We ran r2SCAN meta-GGA on Au3Zr [Pmmn] ((010) biaxial strain, ε = +1.5%) and found that its density of electronic states g(E) within roughly 0.2 eV on either side of the Fermi level is 0.501 states/eV per atom, its E(ε) − E(0) is 4.818 meV per atom and its mean in-plane stress σ_∥ (positive = tensile) is 2.916 GPa.
We ran DFT (PBEsol) on Al2Co5Zr [R-3m] (fixed VCo5Al2 cell) (remark: doubtful) and found that its density of electronic states g(E) within roughly 0.2 eV on either side of the Fermi level is 1.061 states/eV per atom, its spin polarization near the Fermi level is -41.56 % and its largest single-site spin moment (m_max) is 1.522 μ_B.
We ran optB88-vdW on Z-phase TaCrN [P4/nmm] and found that its density of electronic states g(E) within roughly 0.2 eV on either side of the Fermi level is 0.361 states/eV per atom.
We ran HSEsol on AgCo4Ni3 [P3m1] ((0001) biaxial strain, ε = -1.5%) (remark: doubtful: the run may have ended in a false, metastable or unconverged electronic or spin state) and found that its density of electronic states g(E) within roughly 0.2 eV on either side of the Fermi level is 0.267 states/eV per atom, its spin polarization near the Fermi level is -22.31 % and its largest single-site spin moment (m_max) is 2.141 μ_B.
When CoIr2Zr4 [R-3m] is calculated with r2SCAN meta-GGA, the density of electronic states g(E) within roughly 0.2 eV on either side of the Fermi level is 0.524 states/eV per atom, the spin polarization near the Fermi level is 30.23 % and the largest single-site spin moment (m_max) is 1.566 μ_B.
When CuInSn [F-43m] is calculated with DFT-LDA, the density of electronic states g(E) within roughly 0.2 eV on either side of the Fermi level is 0.366 states/eV per atom and the average v_F is 11.91 10⁵ m/s.
When NV4 [Pm-3m] ((110) biaxial strain, ε = -0.5%) is calculated with MVS, the density of electronic states g(E) within roughly 0.2 eV on either side of the Fermi level is 1.150 states/eV per atom.
We ran TM on CoGeTi [P-62m] (under uniaxial strain of +0.8% in the [0001] direction) and found that its density of electronic states g(E) within roughly 0.2 eV on either side of the Fermi level is 0.696 states/eV per atom, its spin polarization near the Fermi level is 14.36 % and its largest single-site spin moment (m_max) is 0.249 μ_B.
When Ir2NiTi [I-4m2] (fixed TiCo2Ni cell) is calculated with GAM, the density of electronic states g(E) within roughly 0.2 eV on either side of the Fermi level is 1.178 states/eV per atom, the average v_F is 2.075 10⁵ m/s and the largest single-site spin moment (m_max) is 0.000 μ_B.
We ran r2SCAN meta-GGA on Au5Cr [Cmmm] (under uniaxial strain of -2.4% in the [010] direction) and found that its density of electronic states g(E) within roughly 0.2 eV on either side of the Fermi level is 0.308 states/eV per atom, its spin polarization near the Fermi level is -6.81 % and its largest single-site spin moment (m_max) is 3.901 μ_B.
We ran HSEsol on Ag2GaIn2Sn3 [C222] (remark: doubtful: it relaxed to a cell whose proportions differ from the given one's by over 8%) and found that its density of electronic states g(E) within roughly 0.2 eV on either side of the Fermi level is 0.334 states/eV per atom.
When Bi2SnZn [Pmmn] (under uniaxial strain of +2% in the [001] direction, other dimensions fixed) is calculated with DFT (PBEsol), the density of electronic states g(E) within roughly 0.2 eV on either side of the Fermi level is 0.479 states/eV per atom, the E(ε) − E(0) is 2.532 meV per atom and the σ (uniaxial, tension positive) is 1.451 GPa.
When AlIr6Zr [P4/mmm] is calculated with vdW-DF-cx, the density of electronic states g(E) within roughly 0.2 eV on either side of the Fermi level is 0.867 states/eV per atom.
When SrAg4 [I4/mmm] (+1.6% biaxial strain in the (100) plane) is calculated with vdW-DF3-opt2, the density of electronic states g(E) within roughly 0.2 eV on either side of the Fermi level is 0.390 states/eV per atom, the E(ε) − E(0) is 0.222 meV per atom and the mean in-plane stress σ_∥ (positive = tensile) is 0.113 GPa.
When HfNbSi2W2 [Amm2] is calculated with r2SCAN meta-GGA, the density of electronic states g(E) within roughly 0.2 eV on either side of the Fermi level is 0.408 states/eV per atom.
When AsC2GaNb4 [P-6m2] (P = 3 GPa) is calculated with LAK, the density of electronic states g(E) within roughly 0.2 eV on either side of the Fermi level is 0.318 states/eV per atom.
We ran LDA+SOC on Mo2N [P-31m] and found that its density of electronic states g(E) within roughly 0.2 eV on either side of the Fermi level is 0.656 states/eV per atom.
When Mo4Ru3 [I4/mmm] is calculated with DFT-LDA, the density of electronic states g(E) within roughly 0.2 eV on either side of the Fermi level is 1.270 states/eV per atom.
When Au3BiIn [P3m1] ((0001) biaxial strain, ε = +1%) is calculated with r2SCAN meta-GGA, the density of electronic states g(E) within roughly 0.2 eV on either side of the Fermi level is 0.322 states/eV per atom and the mean in-plane stress σ_∥ (positive = tensile) is 1.101 GPa.
We ran DFT (PBEsol) on Ge4Ni2Pt [R-3m] ((0001) biaxial strain, ε_∥ = +2.4%, ε_⊥ = 0) and found that its density of electronic states g(E) within roughly 0.2 eV on either side of the Fermi level is 0.361 states/eV per atom, its E(ε) − E(0) is 15.96 meV per atom and its mean in-plane stress σ_∥ (positive = tensile) is 6.784 GPa.
When Mg4Pt2SrY [Amm2] (under uniaxial strain of -2% in the [100] direction) is calculated with HSE06 hybrid DFT, the density of electronic states g(E) within roughly 0.2 eV on either side of the Fermi level is 0.475 states/eV per atom.
We ran DFT (PBEsol) on CoCu2Hf2IrSc2 [P-4m2] ((100) biaxial strain, ε = +4.5%) and found that its density of electronic states g(E) within roughly 0.2 eV on either side of the Fermi level is 0.774 states/eV per atom, its E(ε) − E(0) is 39.12 meV per atom and its mean in-plane stress σ_∥ (positive = tensile) is 8.019 GPa.
When Bi2Ti3VZr3 [P-62m] (fixed Hf3Zr3VBi2 cell) is calculated with AM05, the density of electronic states g(E) within roughly 0.2 eV on either side of the Fermi level is 1.064 states/eV per atom.
When Mn2Al [I4/mmm] (-1% biaxial strain in the (110) plane) is calculated with optPBE-vdW, the density of electronic states g(E) within roughly 0.2 eV on either side of the Fermi level is 0.950 states/eV per atom, the average v_F is 2.124 10⁵ m/s, the E(ε) − E(0) is 3.085 meV per atom and the mean in-plane stress σ_∥ (positive = tensile) is -4.280 GPa.
We ran DFT (PBEsol) on CuNi2Sn4 [R-3m] ((0001) biaxial strain, ε_∥ = +2%, ε_⊥ = 0) and found that its density of electronic states g(E) within roughly 0.2 eV on either side of the Fermi level is 0.382 states/eV per atom, its E(ε) − E(0) is 9.696 meV per atom and its mean in-plane stress σ_∥ (positive = tensile) is 4.141 GPa.
When Ba2RuSe6Sr [R-3] is calculated with TM, the density of electronic states g(E) within roughly 0.2 eV on either side of the Fermi level is 0.649 states/eV per atom, the spin polarization near the Fermi level is -1.72 % and the largest single-site spin moment (m_max) is 1.344 μ_B.
We ran SOGGA on Ag2Ba2GaPbZn4 [C2] (under uniaxial strain of -1.6% in the [010] direction) and found that its density of electronic states g(E) within roughly 0.2 eV on either side of the Fermi level is 0.454 states/eV per atom, its E(ε) − E(0) is 0.786 meV per atom and its σ (uniaxial, tension positive) is -0.760 GPa.
We ran HSE12s on PdTa6V2 [Immm] and found that its density of electronic states g(E) within roughly 0.2 eV on either side of the Fermi level is 0.675 states/eV per atom.
When Co4Ga5Rh [P4/mmm] is calculated with HSE06 hybrid DFT, the density of electronic states g(E) within roughly 0.2 eV on either side of the Fermi level is 0.316 states/eV per atom, the spin polarization near the Fermi level is -19.00 % and the largest single-site spin moment (m_max) is 1.198 μ_B.
When CrNi3V4 [P4/mmm] is calculated with rMS-RPBEl, the density of electronic states g(E) within roughly 0.2 eV on either side of the Fermi level is 1.401 states/eV per atom.
When MoRu5 [Cmmm] (P = 6 GPa) is calculated with revTPSS, the density of electronic states g(E) within roughly 0.2 eV on either side of the Fermi level is 1.052 states/eV per atom.
When CoHgTi4 [P4/mmm] is calculated with WC, the density of electronic states g(E) within roughly 0.2 eV on either side of the Fermi level is 0.710 states/eV per atom, the spin polarization near the Fermi level is -1.21 %, the largest single-site spin moment (m_max) is 0.489 μ_B, the E_MAE (easy axis > 0) is 0.000 meV per atom, the uniaxial magnetocrystalline anisotropy constant K_u (positive for easy axis) is -0.004 MJ/m³ and the orbital magnetic moment of the most magnetic element is 0.019 μ_B.